Calculated properties

formula	space group	system	method	volume [Å³ per atom]
Al2NiCu2	I4/mmm	-	r2SCAN	12.1
Pb3S2Te	C2/m	C2/m ordering	HSE06	29.1